DFT results

crystal	space group	system	method	remark	result
Pd4Au3	-	(001) thin film, about 10 Å thick ({110} on the underlying cubic axes)	PBEsol	-	density of states within about 0.2 eV of the Fermi level 1.220 states/eV per atom
hexagonal AuInBi (10-10)	#186	7.8 Å film	PBEsol	-	density of states within about 0.2 eV of the Fermi level 0.446 states/eV per atom
hexagonal Sc3Pd2Al3Si (10-10)	#189	6.1 Å film	HSE06	doubtful	density of states within about 0.2 eV of the Fermi level 0.621 states/eV per atom
tetragonal CaRuBN (1 0 0)	#129	7.1 Å film	PBEsol	-	density of states within about 0.2 eV of the Fermi level 0.651 states/eV per atom
triclinic Fe2Sn13 (1 0 0)	#2	13.6 Å film	PBEsol	-	density of states within about 0.2 eV of the Fermi level 0.487 states/eV per atom
MnFe2Co	Pmm2	(110) surface, 5.7 Å film	HSE06	-	density of states within about 0.2 eV of the Fermi level 0.272 states/eV per atom; largest spin moment on one atom 4.126 μB
tetragonal Ti5Ru3 (1 1 0)	#123	10.8 Å film	LDA	-	density of states within about 0.2 eV of the Fermi level 0.748 states/eV per atom
hexagonal Ni3Sn (0001)	-	6.3 Å film	PBEsol	-	density of states within about 0.2 eV of the Fermi level 1.299 states/eV per atom